First-principles data

Calculations on Hf₄Ta₄Ti₇Mn (P4̄3m) with GGA-PBEsol yield a volume per atom of 17.5 Å³/atom.